First-principles data

According to r2SCAN meta-GGA, NiAu<sub>2</sub>Zn (P4mm, tetragonal) has a C<sub>abs</sub>/V of a small sphere in water (400–700 nm) of 23 μm²/μm³ and a C<sub>abs</sub>/V of a small sphere in water (700–1350 nm) of 4.5 μm²/μm³. At the r2SCAN meta-GGA level, NiIrGa<sub>2</sub> (P4/mmm, tetragonal) shows a C<sub>abs</sub>/V of a small sphere in water (400–700 nm) of 18 μm²/μm³ and a C<sub>abs</sub>/V of a small sphere in water (700–1350 nm) of 6.0 μm²/μm³. At the r2SCAN meta-GGA level, Sc<sub>2</sub>PtSn (P4/mmm, tetragonal) shows a C<sub>abs</sub>/V of a small sphere in water (400–700 nm) of 17 μm²/μm³ and a C<sub>abs</sub>/V of a small sphere in water (700–1350 nm) of 4.9 μm²/μm³. At the r2SCAN meta-GGA level, ScRuRhIn (F-43m, cubic) shows a C<sub>abs</sub>/V of a small sphere in water (400–700 nm) of 14 μm²/μm³ and a C<sub>abs</sub>/V of a small sphere in water (700–1350 nm) of 6.6 μm²/μm³. According to r2SCAN meta-GGA, Pd<sub>4</sub>AuS (C2/c, monoclinic) has a C<sub>abs</sub>/V of a small sphere in water (400–700 nm) of 17 μm²/μm³ and a C<sub>abs</sub>/V of a small sphere in water (700–1350 nm) of 5.6 μm²/μm³. According to r2SCAN meta-GGA, TiFeCuAl (F-43m, cubic) has a C<sub>abs</sub>/V of a small sphere in water (400–700 nm) of 13 μm²/μm³ and a C<sub>abs</sub>/V of a small sphere in water (700–1350 nm) of 6.2 μm²/μm³. According to r2SCAN meta-GGA, La<sub>3</sub>Ni<sub>7</sub>Ag<sub>2</sub> (R-3m, rhombohedral) has a C<sub>abs</sub>/V of a small sphere in water (400–700 nm) of 14 μm²/μm³ and a C<sub>abs</sub>/V of a small sphere in water (700–1350 nm) of 4.1 μm²/μm³. At the r2SCAN meta-GGA level, Zr2CSe (R-3m) shows a C<sub>abs</sub>/V of a small sphere in water (400–700 nm) of 17 μm²/μm³ and a C<sub>abs</sub>/V of a small sphere in water (700–1350 nm) of 6.0 μm²/μm³. According to r2SCAN meta-GGA, Sr<sub>2</sub>Pt<sub>3</sub>Ga<sub>5</sub> (Ibam, orthorhombic) has a C<sub>abs</sub>/V of a small sphere in water (400–700 nm) of 23 μm²/μm³ and a C<sub>abs</sub>/V of a small sphere in water (700–1350 nm) of 5.4 μm²/μm³. According to r2SCAN meta-GGA, Cr<sub>4</sub>GaAl (P4/mmm, tetragonal) has a C<sub>abs</sub>/V of a small sphere in water (400–700 nm) of 9.8 μm²/μm³ and a C<sub>abs</sub>/V of a small sphere in water (700–1350 nm) of 3.2 μm²/μm³. According to r2SCAN meta-GGA, Ta<sub>3</sub>Pd<sub>7</sub>Au<sub>2</sub> (I4/mmm, tetragonal) has a C<sub>abs</sub>/V of a small sphere in water (400–700 nm) of 7.8 μm²/μm³ and a C<sub>abs</sub>/V of a small sphere in water (700–1350 nm) of 3.8 μm²/μm³. At the r2SCAN meta-GGA level, NbCoPd (Cmcm, orthorhombic) shows a C<sub>abs</sub>/V of a small sphere in water (400–700 nm) of 8.2 μm²/μm³ and a C<sub>abs</sub>/V of a small sphere in water (700–1350 nm) of 3.4 μm²/μm³. According to r2SCAN meta-GGA, Y<sub>3</sub>Cu<sub>4</sub>Ge<sub>2</sub> (P-62m, hexagonal) has a C<sub>abs</sub>/V of a small sphere in water (400–700 nm) of 15 μm²/μm³ and a C<sub>abs</sub>/V of a small sphere in water (700–1350 nm) of 7.1 μm²/μm³. At the r2SCAN meta-GGA level, La3Zn2Ga3 (Cmcm) shows a C<sub>abs</sub>/V of a small sphere in water (400–700 nm) of 14 μm²/μm³ and a C<sub>abs</sub>/V of a small sphere in water (700–1350 nm) of 4.2 μm²/μm³. According to r2SCAN meta-GGA, ScZr<sub>2</sub>Zn (Immm, orthorhombic) has a C<sub>abs</sub>/V of a small sphere in water (400–700 nm) of 14 μm²/μm³ and a C<sub>abs</sub>/V of a small sphere in water (700–1350 nm) of 4.8 μm²/μm³. According to r2SCAN meta-GGA, HfCoCuIn (F-43m, cubic) has a C<sub>abs</sub>/V of a small sphere in water (400–700 nm) of 15 μm²/μm³ and a C<sub>abs</sub>/V of a small sphere in water (700–1350 nm) of 5.4 μm²/μm³. According to r2SCAN meta-GGA, Ti<sub>6</sub>AlSb<sub>2</sub> (P-62m, hexagonal) has a C<sub>abs</sub>/V of a small sphere in water (400–700 nm) of 15 μm²/μm³ and a C<sub>abs</sub>/V of a small sphere in water (700–1350 nm) of 4.5 μm²/μm³. At the r2SCAN meta-GGA level, CoPt<sub>6</sub>Zn (P4/mmm, tetragonal) shows a C<sub>abs</sub>/V of a small sphere in water (400–700 nm) of 12 μm²/μm³ and a C<sub>abs</sub>/V of a small sphere in water (700–1350 nm) of 2.9 μm²/μm³. At the r2SCAN meta-GGA level, ErMn12 (I-4m2) shows a C<sub>abs</sub>/V of a small sphere in water (400–700 nm) of 14 μm²/μm³ and a C<sub>abs</sub>/V of a small sphere in water (700–1350 nm) of 4.6 μm²/μm³. According to r2SCAN meta-GGA, Sc3IrPd2Sn3 (P-62m) has a C<sub>abs</sub>/V of a small sphere in water (400–700 nm) of 12 μm²/μm³ and a C<sub>abs</sub>/V of a small sphere in water (700–1350 nm) of 3.9 μm²/μm³. At the r2SCAN meta-GGA level, Pd<sub>2</sub>AgAu (Imma, orthorhombic) shows a C<sub>abs</sub>/V of a small sphere in water (400–700 nm) of 20 μm²/μm³ and a C<sub>abs</sub>/V of a small sphere in water (700–1350 nm) of 5.2 μm²/μm³. At the r2SCAN meta-GGA level, CoPd6Au (P4/mmm) shows a C<sub>abs</sub>/V of a small sphere in water (400–700 nm) of 16 μm²/μm³ and a C<sub>abs</sub>/V of a small sphere in water (700–1350 nm) of 3.4 μm²/μm³. According to r2SCAN meta-GGA, La<sub>2</sub>AuGe<sub>3</sub> (C2/m, monoclinic) has a C<sub>abs</sub>/V of a small sphere in water (400–700 nm) of 12 μm²/μm³ and a C<sub>abs</sub>/V of a small sphere in water (700–1350 nm) of 5.1 μm²/μm³. According to r2SCAN meta-GGA, ScRh<sub>7</sub> (Fm-3m, cubic) has a C<sub>abs</sub>/V of a small sphere in water (400–700 nm) of 11 μm²/μm³ and a C<sub>abs</sub>/V of a small sphere in water (700–1350 nm) of 1.7 μm²/μm³. According to r2SCAN meta-GGA, Y<sub>3</sub>CuGa<sub>3</sub>Sn<sub>2</sub> (P-62m, hexagonal) has a C<sub>abs</sub>/V of a small sphere in water (400–700 nm) of 12 μm²/μm³ and a C<sub>abs</sub>/V of a small sphere in water (700–1350 nm) of 3.9 μm²/μm³. At the r2SCAN meta-GGA level, Sc2GaGe2 (Immm) shows a C<sub>abs</sub>/V of a small sphere in water (400–700 nm) of 13 μm²/μm³ and a C<sub>abs</sub>/V of a small sphere in water (700–1350 nm) of 4.7 μm²/μm³. At the r2SCAN+rVV10 level, AgTeSe<sub>2</sub> (P4/mmm, tetragonal) shows a C<sub>abs</sub>/V of a small sphere in water (400–700 nm) of 27 μm²/μm³ and a C<sub>abs</sub>/V of a small sphere in water (700–1350 nm) of 1.3 μm²/μm³. According to r2SCAN+rVV10, Ni<sub>5</sub>GeTe<sub>2</sub> (I4/mmm, tetragonal) has a C<sub>abs</sub>/V of a small sphere in water (400–700 nm) of 24 μm²/μm³ and a C<sub>abs</sub>/V of a small sphere in water (700–1350 nm) of 3.9 μm²/μm³. According to r2SCAN meta-GGA, Ta<sub>3</sub>SiN (Cmcm, orthorhombic) has a C<sub>abs</sub>/V of a small sphere in water (400–700 nm) of 13 μm²/μm³ and a C<sub>abs</sub>/V of a small sphere in water (700–1350 nm) of 4.1 μm²/μm³. According to r2SCAN meta-GGA, In2Sn7 (P-31m) has a C<sub>abs</sub>/V of a small sphere in water (400–700 nm) of 4.5 μm²/μm³ and a C<sub>abs</sub>/V of a small sphere in water (700–1350 nm) of 1.3 μm²/μm³. According to r2SCAN meta-GGA, Pt<sub>5</sub>InSi (P4/mmm, tetragonal) has a C<sub>abs</sub>/V of a small sphere in water (400–700 nm) of 13 μm²/μm³ and a C<sub>abs</sub>/V of a small sphere in water (700–1350 nm) of 3.8 μm²/μm³. At the r2SCAN meta-GGA level, YSc (Pmma, orthorhombic) shows a C<sub>abs</sub>/V of a small sphere in water (400–700 nm) of 18 μm²/μm³ and a C<sub>abs</sub>/V of a small sphere in water (700–1350 nm) of 6.1 μm²/μm³.